DFT results

We ran HSE06 on a molecule of O$_{2}$ occupying an interstice of an amorphous InGaZnO$_{4}$ network quenched at 3 kelvin per picosecond (at the edge of a void, settling at charge 0 as a triplet O$_{2}$ molecule attached by a 2.43 Å O–Zn bond, the remaining O having zero metal coordination) (remark: a learned potential made the glass; not checked against measurements, and a related check on crystals missed; one site in one model; includes a lasting rearrangement of the glass) and found that its effective correlation energy U is 0.16 eV.
When a Ga vacancy near the interface of Al2O3 on GaN(0001) (1.6 Å deep in GaN from interface 2, the N-polar (000$\bar{1}$) face of GaN in contact with Al$_{2}$O$_{3}$, 4-fold N coordinated) is calculated with TASK (remark: one site in one model; the defect moves or rebonds away from this site; not converged with the cell's size; the same calculation in HSE06 missed its lab check), the effective correlation energy U (charge +3) is 0.74 eV.
When a substitutional nitrogen impurity (N_O) in amorphous In$_{2}$O$_{3}$ (on a fourfold-coordinated O site with In neighbors at 2.06, 2.08, 2.19 and 2.24 Å in the defect-free host) is calculated with HSE06 (relaxed in HSE06) (remark: a learned potential made the glass; not checked against measurements, and a related check on crystals missed; one site in one model), the effective correlation energy U is -0.37 eV.
When interstitial O in amorphous In-Ga-Zn-O with an In:Ga:Zn atomic ratio of 4:2:3 (at a site where it rests at charge 0 as a peroxide ion, with O bonded to In at 2.12 Å, In at 2.20 Å, In at 2.55 Å, and O bonded to Zn at 1.94 Å, In at 2.18 Å, Ga at 2.23 Å) is calculated with r²SCAN (remark: a learned potential made the glass; not checked against measurements, and a related check on crystals missed; a single hole may be bound too weakly; one site in one model; includes a lasting rearrangement of the glass), the effective correlation energy U is -0.42 eV.
We ran r²SCAN on the As_2O≡Ga• defect near the interface of Al$_{2}$O$_{3}$ on cation-ended In$_{0.5}$Ga$_{0.5}$As(001) (distance into In$_{0.5}$Ga$_{0.5}$As from interface 1: 0.4 Å (upper cation-terminated (001) face of In$_{0.5}$Ga$_{0.5}$As, Al$_{2}$O$_{3}$ overlayer)) (remark: one site in one model; the same calculation in HSE06 failed its lab check on Si and SiC) and found that its effective correlation energy U (charge 0) is 0.17 eV.
We ran HISS on interstitial C near the SiO$_{2}$/4H-SiC interfaces on both polar faces (0.6 Å into the amorphous SiO2 from interface 2, the C face, (000-1), of 4H-SiC against SiO2, bonded to 1 C + 2 O at charge +2, bonded to 1 C + 1 H + 1 O + 1 Si at charge -2) (remark: one site in one model; includes a wider rearrangement of the stack; the same calculation in HSE06 missed its lab check) and found that its effective correlation energy U (charge +1) is -1.28 eV and its effective correlation energy U (charge 0) is 3.94 eV.
We ran HISS on missing N atom near the interface of a Si$_{3}$N$_{4}$ film on Si(111) (z = 4.2 Å into a-Si$_{3}$N$_{4}$ (z = 0 at interface 2), bonding neighbors: 3 Si) (remark: one site in one model; includes a wider rearrangement of the stack; not converged with the cell's size; the same calculation in HSE06 missed its lab check) and found that its effective correlation energy U (charge 0) is 1.13 eV.
When a Si vacancy near the interface of SiO2 on Si0.75Ge0.25(001) strained to Si (4.8 Å into the Si0.75Ge0.25 from interface 2, at a site bonded to 1 Ge + 3 Si) is calculated with r²SCAN (remark: one site in one model; a nearby site is lower; a lower state of another sort isn't counted; the same calculation in HSE06 missed its lab check), the effective correlation energy U (charge +1) is 0.21 eV and the effective correlation energy U (charge 0) is 0.53 eV.
We ran r²SCAN on O interstitial in amorphous In-Zn-O (In:Zn = 1:1) (at a site where it rests at charge 0 as a peroxide ion, with O bonded to Zn at 1.94 Å, In at 2.22 Å, Zn at 2.38 Å, and O bonded to Zn at 1.95 Å, In at 2.28 Å, Zn at 2.47 Å) (remark: a learned potential made the glass; not checked against measurements, and a related check on crystals missed; a single hole may be bound too weakly; one site in one model) and found that its effective correlation energy U is -0.06 eV.
We ran TASK on an O vacancy near the interface of amorphous ZrO2 on amorphous SiO2 (3.1 Å into the amorphous SiO2 from interface 1, at a site bonded to 2 Si) (remark: one site in one model; the same calculation in HSE06 missed its lab check) and found that its effective correlation energy U (charge +1) is -0.04 eV.
We ran HISS on N occupying the oxygen site in amorphous 1:3:2 In-Ga-Zn oxide (fourfold-coordinated O site, originally 1.79 Å from Ga, 1.94 and 2.10 Å from two Zn, 2.41 Å from In) (remark: a learned potential made the glass; not checked against measurements, and a related check on crystals missed; a single hole may be bound too weakly; one site in one model; includes a lasting rearrangement of the glass) and found that its effective correlation energy U is -0.02 eV.
We ran HISS on N on O's site in amorphous In-Ga-Zn oxide (In:Ga:Zn = 2:1:3) (at an O site originally bonded to Ga at 1.89 Å, In at 2.09 Å, In at 2.19 Å) (remark: a learned potential made the glass; not checked against measurements, and a related check on crystals missed; a single hole may be bound too weakly; one site in one model; may include the glass's own relaxation) and found that its effective correlation energy U is 0.45 eV.
We ran HSE06 on a substitutional nitrogen impurity (N_O) in amorphous Ga$_{2}$O$_{3}$ (in place of an O atom that had three Ga nearest neighbors at 1.79, 1.86 and 1.98 Å) (remark: a learned potential made the glass; not checked against measurements, and a related check on crystals missed; a single hole may be bound too weakly; one site in one model) and found that its effective correlation energy U is 0.92 eV.
We ran DD-PBE0 on interstitial O in amorphous In-Ga-Zn-O with an In:Ga:Zn atomic ratio of 4:1:1 (at a site where it rests at charge 0 as a peroxide ion, with O bonded to In at 2.32 Å, In at 2.35 Å, Zn at 2.49 Å, and O bonded to In at 2.24 Å, In at 2.27 Å, In at 2.62 Å) (remark: a learned potential made the glass; not checked against measurements, and a related check on crystals missed; a single hole may be bound too weakly; one site in one model; includes a lasting rearrangement of the glass) and found that its effective correlation energy U is -0.92 eV.
We ran TASK on interstitial H near the interface of pseudomorphic Ge on Si(001) (2.7 Å into the Si from interface 1, bonded to 1 Ge + 1 Si at charge +1, bonded to 1 Si at charge -1) (remark: one site in one model; its depth differs with its charge; the same calculation in HSE06 missed its lab check) and found that its effective correlation energy U (charge 0) is -0.44 eV.
We ran DD-PBE0 on an interstitial O2 molecule in amorphous In-Ga-Zn oxide (In:Ga:Zn = 2:3:1) (at a site beside a void where it rests at charge 0 as a triplet O2 molecule, with O bonded to In at 2.53 Å, and O bonded to no metal) (remark: a learned potential made the glass; not checked against measurements, and a related check on crystals missed; one site in one model) and found that its effective correlation energy U is 0.35 eV.
We ran HISS on N occupying the oxygen site in amorphous 1:2:1 In-Ga-Zn oxide (at an O site originally bonded to Ga at 1.84 Å, Zn at 1.88 Å, Ga at 1.88 Å) (remark: a learned potential made the glass; not checked against measurements, and a related check on crystals missed; a single hole may be bound too weakly; one site in one model; may include the glass's own relaxation) and found that its effective correlation energy U is -0.31 eV.
When an O vacancy near the interface of HfO2/SiO2 on Si(110) (2.5 Å into the amorphous SiO2 from interface 1, the upper (110) face of Si against SiO2, at a site bonded to 2 Si) is calculated with TASK (remark: one site in one model; not converged with the cell's size; the same calculation in HSE06 missed its lab check), the effective correlation energy U (charge +1) is -3.15 eV.
We ran HSE06 (relaxed in HSE06) on N occupying the oxygen site in amorphous 1:1:2 In-Ga-Zn oxide (at the oxygen site bound to gallium at 1.84 and 1.88 Å and to zinc at 1.97 Å before defect formation) (remark: a learned potential made the glass; not checked against measurements, and a related check on crystals missed; one site in one model; includes a lasting rearrangement of the glass) and found that its effective correlation energy U is -0.16 eV.
We ran TASK on interstitial H near the a-HfO$_{2}$/a-Al$_{2}$O$_{3}$ interface (1.4 Å from interface 2 in a-Al$_{2}$O$_{3}$, bonded to 1 O for q = +1 and to 2 Hf for q = -1) (remark: one site in one model; the H stays a proton, with its electrons on the stack's own atoms; not converged with the cell's size; its depth differs with its charge; the same calculation in HSE06 missed its lab check) and found that its effective correlation energy U (charge 0) is -3.17 eV.
When the +2 charge state of the peroxide created when holes self-trap in amorphous 1:4:1 In-Ga-Zn oxide (on atoms within a few Å of an O site at the VBM, initially bonded to Ga (1.80 Å), In (2.07 Å) and Zn (2.09 Å)) is calculated with HSE06 (remark: a learned potential made the glass; not checked against measurements, and a related check on crystals missed; a single hole may be bound too weakly; one site in one model; includes a lasting rearrangement of the glass), the effective correlation energy U is -1.54 eV.
We ran HISS on V_O near the Al$_{2}$O$_{3}$/Al$_{0.25}$Ga$_{0.75}$N(0001) interface (interface 2, Al$_{0.25}$Ga$_{0.75}$N (000$\bar{1}$) (N face)/amorphous Al$_{2}$O$_{3}$, d = 1.1 Å into the Al$_{2}$O$_{3}$, site bonded to 3 Al atoms) (remark: one site in one model; the defect moves or rebonds away from this site; not converged with the cell's size; the same calculation in HSE06 missed its lab check) and found that its effective correlation energy U (charge -1) is 0.36 eV.
We ran TASK on an O vacancy near the interface of a-Al$_{2}$O$_{3}$ on In$_{2}$O$_{3}$(001) in the bixbyite (Ia-3) structure (0.0 Å into the bixbyite In2O3 from interface 1, at a site bonded to 1 Al + 2 In) (remark: one site in one model; not converged with the cell's size; the same calculation in HSE06 missed its lab check) and found that its effective correlation energy U (charge +1) is -0.73 eV.
When interstitial H near the a-HfO$_{2}$/a-InGa$_{3}$Zn$_{2}$O$_{8}$ interface (amorphous InGa$_{3}$Zn$_{2}$O$_{8}$ layer, 0.9 Å away from interface 1, bonded to 1 oxygen atom(s) when the charge is +1 and 1 when it is -1) is calculated with HISS (remark: one site in one model; includes a wider rearrangement of the stack; the H stays a proton, with its electrons on the stack's own atoms; the same calculation in HSE06 missed its lab check), the effective correlation energy U (charge 0) is -2.47 eV.
When an interstitial O$_{2}$ molecule in amorphous In-Ga-Zn oxide (In:Ga:Zn = 3:1:1) (void-adjacent site where it sits as triplet O$_{2}$ in charge state 0, neither O bonded to a metal) is calculated with r²SCAN (remark: a learned potential made the glass; not checked against measurements, and a related check on crystals missed; one site in one model), the effective correlation energy U is -0.27 eV.
We ran r²SCAN on an interstitial O$_{2}$ molecule in amorphous In-Ga-Zn oxide (In:Ga:Zn = 1:1:4) (site by a void, relaxed structure for q = 0: triplet O$_{2}$, r(O–Zn) = 2.38 Å at one end, no O–metal bond at the other) (remark: a learned potential made the glass; not checked against measurements, and a related check on crystals missed; one site in one model) and found that its effective correlation energy U is 0.35 eV.
When the +2 charge state of the peroxide created when holes self-trap in amorphous 1:3:6 In-Ga-Zn oxide (on atoms within a few Å of an O site at the VBM, initially bonded to Ga (1.86 Å), Zn (1.92 Å) and In (2.11 Å)) is calculated with HSE06 (relaxed in HSE06) (remark: a learned potential made the glass; not checked against measurements, and a related check on crystals missed; one site in one model; a lower form of another sort isn't counted), the effective correlation energy U is -0.26 eV.
We ran DD-PBE0 on the N_O defect in a-In-Zn-O (In/Zn = 2/1) (on a fourfold-coordinated O site with In neighbors at 2.07, 2.15, 2.23 and 2.52 Å in the defect-free host) (remark: a learned potential made the glass; not checked against measurements, and a related check on crystals missed; a single hole may be bound too weakly; one site in one model) and found that its effective correlation energy U is -0.52 eV.
We ran HISS on a peroxide defect (q = +2) formed by hole self-trapping in amorphous In-Ga oxide with In:Ga = 1:1 (on atoms within a few Å of an O site at the top of the valence band, originally bonded to In at 2.00 Å, In at 2.04 Å) (remark: a learned potential made the glass; not checked against measurements, and a related check on crystals missed; a single hole may be bound too weakly; one site in one model; includes a lasting rearrangement of the glass) and found that its effective correlation energy U is -0.35 eV.
When the N_O defect in a-In-Ga-O (In/Ga = 3/1) (first shell of the O site before the defect is introduced: Ga at 2.01 Å, In at 2.07, 2.08 and 2.28 Å) is calculated with HSE06 (relaxed in HSE06) (remark: a learned potential made the glass; not checked against measurements, and a related check on crystals missed; one site in one model), the effective correlation energy U is -0.67 eV.
We ran HSE06 on N occupying the oxygen site in amorphous 2:2:1 In-Ga-Zn oxide (on a fourfold-coordinated O site with In neighbors at 2.10, 2.11, 2.16 and 2.65 Å in the defect-free host) (remark: a learned potential made the glass; not checked against measurements, and a related check on crystals missed; a single hole may be bound too weakly; one site in one model) and found that its effective correlation energy U is -0.35 eV.
When V_O near the m-HfO$_{2}$(001)/a-SiO$_{2}$ interface (1.7 Å into the monoclinic HfO$_{2}$ layer from interface 2, 3-fold coordinated by Hf) is calculated with HISS (remark: one site in one model; not converged with the cell's size; the same calculation in HSE06 missed its lab check), the effective correlation energy U (charge +1) is 0.02 eV.